1. hexagonal Ni<sub>4</sub>SiGe (P-6m2): DFT-PBEsol volume 11 Å³/atom